First-principles data

| Formula | System | Method | Remark | Result |
|---|---|---|---|---|
| surface step CH2C(O)CHC(CH2)O* + O* → CH2C(O)CHC(CH)O* + OH* on the (321) face of molybdenum | - | harmonic transition-state theory on r2SCAN+rVV10//rev-vdW-DF2 | the same calculation in rev-vdW-DF2 missed its lab check on barriers | log10 of the forward rate constant in s⁻¹ at 200 °C, per site at unit coverages 0.5; log10 of the forward rate constant in s⁻¹ at 300 °C, per site at unit coverages 2.7; log10 of the forward rate constant in s⁻¹ at 400 °C, per site at unit coverages 4.3; log10 of the reverse rate constant in s⁻¹ at 300 °C, per site at unit coverages 2.2 |
| reaction Rh(acac)(cod)* → Rh(acac)* + cod* on Rh(111) precovered with 3.8 NH per nm² | 1.57 nm² cell, acac: acetylacetonate, cod: 1,5-cyclooctadiene | harmonic transition-state theory on rev-vdW-DF2 | this method missed its lab check on clean surfaces' barriers; DFT didn't follow the whole path; may be too fast, as any rise to the separated fragments isn't counted | log10 kf(200 °C) in s⁻¹ -8.0; log10 kf(300 °C) in s⁻¹ -4.0; log10 kf(400 °C) in s⁻¹ -1.3; log10 of the reactive sticking probability at 300 °C, assuming no blocking by the layer -7.5 |
| reaction MoBr* → Mo* + Br* on Si-terminated tetragonal MoSi2(112) precovered with 7.3 Si per nm² | periodic surface cell of 1.24 square nanometres | harmonic transition-state theory on r2SCAN+rVV10//rev-vdW-DF2 | the same calculation in rev-vdW-DF2 missed its lab check on clean surfaces' barriers; the search may have missed a lower arrangement of the layer; only an estimate, as no saddle converged | log10 kf(200 °C) in s⁻¹ 9.0; log10 kf(300 °C) in s⁻¹ 9.6; log10 kf(400 °C) in s⁻¹ 10.0 |
| decomposition of adsorbed CH3C(C)C(CC)CHCHCC to adsorbed CH3C(C)C(C)CHCHCC and adsorbed atomic carbon on the Ru(0001) surface | - | harmonic transition-state theory on optB88-vdW//rev-vdW-DF2 | the same calculation in rev-vdW-DF2 missed its lab check on barriers | log10 kf(200 °C) in s⁻¹ 4.0; log10 kf(300 °C) in s⁻¹ 5.7; log10 kf(400 °C) in s⁻¹ 6.8; log10 of the reverse rate constant in s⁻¹ at 300 °C, per site at unit coverages 0.3 |
| decomposition of surface-bound CHCHCHCHC(CH)O to surface-bound CHCHCHCHC(C)O and hydrogen adatom on Ir(211) | - | harmonic transition-state theory on r2SCAN+rVV10//rev-vdW-DF2 | the same calculation in rev-vdW-DF2 missed its lab check on barriers | log10 kf(200 °C) in s⁻¹ 3.3; log10 kf(300 °C) in s⁻¹ 5.1; log10 kf(400 °C) in s⁻¹ 6.4; log10 of the reverse rate constant in s⁻¹ at 300 °C, per site at unit coverages 1.5 |
| Cl elimination from adsorbed cyclo[CH(SiCl3)CHCHCHCH] to adsorbed cyclo[CH(SiCl2)CHCHCHCH] plus adsorbed Cl on the Si-terminated Mo3Si(110) surface | - | harmonic transition-state theory on optB88-vdW//rev-vdW-DF2 | the same calculation in rev-vdW-DF2 missed its lab check on barriers; DFT didn't follow the whole path | log10 kf(200 °C) in s⁻¹ 5.9; log10 kf(300 °C) in s⁻¹ 7.2; log10 kf(400 °C) in s⁻¹ 8.2; log10 of the reverse rate constant in s⁻¹ at 300 °C, per site at unit coverages -4.4; log10 of the reaction probability per incident gas molecule at 300 °C -3.7 |
| CH2CHC* → CH2* + CHC* on Si-terminated PtSi(011) (lattice parameters b < a < c) | - | harmonic transition-state theory on r2SCAN+rVV10//rev-vdW-DF2 | the same calculation in rev-vdW-DF2 missed its lab check on barriers | log10 kf(200 °C) in s⁻¹ -1.9; log10 kf(300 °C) in s⁻¹ 1.0; log10 kf(400 °C) in s⁻¹ 3.0; log10 of the reverse rate constant in s⁻¹ at 300 °C, per site at unit coverages 5.4 |
| the reaction CHCHC(CHC)CHCH* + O* → CHCHC(CHC)CHC* + OH* on Ni(111) | - | harmonic transition-state theory on r2SCAN+rVV10//rev-vdW-DF2 | the same calculation in rev-vdW-DF2 missed its lab check on barriers | log10 of the forward rate constant in s⁻¹ at 200 °C, per site at unit coverages 1.0; log10 of the forward rate constant in s⁻¹ at 300 °C, per site at unit coverages 3.2; log10 of the forward rate constant in s⁻¹ at 400 °C, per site at unit coverages 4.7; log10 of the reverse rate constant in s⁻¹ at 300 °C, per site at unit coverages 3.7 |